Compound; Case; Theory; Remark; Overall reaction energy, normalized per atom removed [eV]
InF3(01-12); reaction In* + 3 F* + 2 Si(CH3)3(OCH3)(g) → In vacancy + InF(OCH3)2(g) + 2 SiF(CH3)3(g) at a top In atom (originally bonded to 6 F), 1.17 nm² cell; r2SCAN+rVV10; this method missed its lab check on which materials etch; 4.60
fluorinated wurtzite ZnO(10-10) with 11.9 F/nm²; reaction Zn* + 2 F* + 2 Si(CH3)3(OCH3)(g) → Zn vacancy + Zn(OCH3)2(g) + 2 SiF(CH3)3(g) at a top Zn atom (originally bonded to 4 F and 1 O), simulation cell with a 1.34 nm² cross-section parallel to the surface; RPBE//r2SCAN+rVV10; "r2SCAN+rVV10 missed its lab check on which materials etch; the surface is metastable, as it has a lower form"; 1.01
amorphous HfO2 with 6.7 F per nm²; reaction Hf* + 4 F* + 2 pyridine(g) → Hf vacancy + HfF4(py)2(g) (py = pyridine) at a top Hf atom (originally bonded to 5 F and 1 O), 1.19 nm² cell; ωB97M-V//r2SCAN+rVV10; "not checked against measurements; one patch of a glass that a learned potential made; the surface is metastable, as it has a lower form"; 2.20
rutile SnO2(110) fluorinated to a coverage of 9.3 F atoms/nm²; reaction Sn* + 4 F* + 3 H2(g) → Sn vacancy + SnH3F(g) + 3 HF(g) at a top Sn atom (originally bonded to 5 O and 1 F), simulation cell with a 1.29 nm² cross-section parallel to the surface; r2SCAN+rVV10; "this method missed its lab check on which materials etch; sensitive to the slab's thickness"; 7.05